DFT results

Compound; Symmetry; Functional; Remark; Result
Cd2Sn2Sb3P; C2; r²SCAN+rVV10; may be too low, without LO-TO splitting; highest phonon frequency ω_max 315 cm^-1
ZrNiAl-type LaPdSn; -; DFT (r2SCAN); -; "highest phonon frequency ω_max 172 cm^-1; first moment of the normalized phonon density of states 104 cm^-1; Debye temperature from the mean phonon frequency 199 K; widest phononic band gap 7 cm^-1; ZPE 19.3 meV atom⁻¹; mass-specific isochoric heat capacity at 298 K 0.201 J g⁻¹ K⁻¹"
Ag3VSe3S; R3m, No. 160; r²SCAN+rVV10; -; "highest phonon frequency ω_max 409 cm^-1; frequency of the highest longitudinal optical (LO) mode at the Γ point 405 cm^-1; first moment of the normalized phonon density of states 159 cm^-1; Debye temperature from the mean phonon frequency 305 K; widest phononic band gap 74 cm^-1; ZPE 29.6 meV atom⁻¹"
Mg2GaPN4; Pmn2_1, No. 31; DFT (r2SCAN); -; "highest phonon frequency ω_max 1021 cm^-1; frequency of the highest longitudinal optical (LO) mode at the Γ point 1021 cm^-1; first moment of the normalized phonon density of states 491 cm^-1; Debye temperature from the mean phonon frequency 942 K; widest phononic band gap 51 cm^-1; ZPE 91.4 meV atom⁻¹"
Ca2Bi2O5; P-1, No. 2; DFT (r2SCAN); -; "highest phonon frequency ω_max 659 cm^-1; frequency of the highest longitudinal optical (LO) mode at the Γ point 659 cm^-1"
SrFeRuO6; P312, No. 149; r²SCAN+U; -; "highest phonon frequency ω_max 676 cm^-1; first moment of the normalized phonon density of states 369 cm^-1; Debye temperature from the mean phonon frequency 707 K; widest phononic band gap 78 cm^-1; ZPE 68.6 meV atom⁻¹; mass-specific isochoric heat capacity at 298 K 0.495 J g⁻¹ K⁻¹"
ErPdTl; P-62m, No. 189; DFT (r2SCAN); -; "highest phonon frequency ω_max 159 cm^-1; first moment of the normalized phonon density of states 92 cm^-1; Debye temperature from the mean phonon frequency 177 K; widest phononic band gap 0 cm^-1; ZPE 17.2 meV atom⁻¹; mass-specific isochoric heat capacity at 298 K 0.154 J g⁻¹ K⁻¹"
Ba2TmRuO6; Fm-3m; DFT (r2SCAN); -; "highest phonon frequency ω_max 775 cm^-1; first moment of the normalized phonon density of states 293 cm^-1; Debye temperature from the mean phonon frequency 563 K; widest phononic band gap 103 cm^-1; ZPE 54.6 meV atom⁻¹; mass-specific isochoric heat capacity at 298 K 0.320 J g⁻¹ K⁻¹"
Ca2As; I4/mmm; r²SCAN+rVV10; may be too low, without LO-TO splitting; highest phonon frequency ω_max 280 cm^-1
CdCl2-type nickel dioxide; -; r²SCAN+U+rVV10; -; "highest phonon frequency ω_max 705 cm^-1; frequency of the highest longitudinal optical (LO) mode at the Γ point 699 cm^-1; first moment of the normalized phonon density of states 481 cm^-1; Debye temperature from the mean phonon frequency 923 K; widest phononic band gap 0 cm^-1; ZPE 89.5 meV atom⁻¹"
V2F7; C2/c, No. 15; r²SCAN+U; -; "highest phonon frequency ω_max 822 cm^-1; frequency of the highest longitudinal optical (LO) mode at the Γ point 822 cm^-1; first moment of the normalized phonon density of states 311 cm^-1; Debye temperature from the mean phonon frequency 597 K; widest phononic band gap 69 cm^-1; ZPE 57.9 meV atom⁻¹"
low-temperature NaTiSi2O6 pyroxene; -; r²SCAN+U; -; "highest phonon frequency ω_max 1151 cm^-1; frequency of the highest longitudinal optical (LO) mode at the Γ point 1149 cm^-1; first moment of the normalized phonon density of states 471 cm^-1; Debye temperature from the mean phonon frequency 904 K; widest phononic band gap 101 cm^-1; ZPE 87.6 meV atom⁻¹"
SrGeV2O8; C2/c, No. 15; DFT (r2SCAN); -; "highest phonon frequency ω_max 1021 cm^-1; frequency of the highest longitudinal optical (LO) mode at the Γ point 1021 cm^-1; first moment of the normalized phonon density of states 407 cm^-1; Debye temperature from the mean phonon frequency 781 K; widest phononic band gap 147 cm^-1; ZPE 75.7 meV atom⁻¹"
ordered BaZr0.5Ti0.5O3; Fm-3m, No. 225; DFT (r2SCAN); -; "highest phonon frequency ω_max 779 cm^-1; first moment of the normalized phonon density of states 295 cm^-1; Debye temperature from the mean phonon frequency 566 K; widest phononic band gap 183 cm^-1; ZPE 54.9 meV atom⁻¹; mass-specific isochoric heat capacity at 298 K 0.404 J g⁻¹ K⁻¹"
Mn2HfSe6; C2/m, No. 12; r²SCAN+rVV10; may be too low, without LO-TO splitting; highest phonon frequency ω_max 288 cm^-1
Nb2O3; R-3; DFT (r2SCAN); may be too low, without LO-TO splitting; highest phonon frequency ω_max 723 cm^-1